Simulation summary

| Compound | Space group | Case | Theory | Remark | Closest magnesium–oxygen distance, charge state +1 [angstrom] | Mg displacement from the ideal lattice site, charge state +1 [angstrom] | Closest magnesium–oxygen distance, charge state -2 [angstrom] | Mg displacement from the ideal lattice site, charge state -2 [angstrom] |
|---|---|---|---|---|---|---|---|---|
| zirconium silicate (ZrSiO₄) | I4₁/amd, No. 141 | Mg on the Si site (Mg_Si) | DD-RSH-CAM | this charge state isn't settled | 1.82 | 1.59 | 1.86 | 0.00 |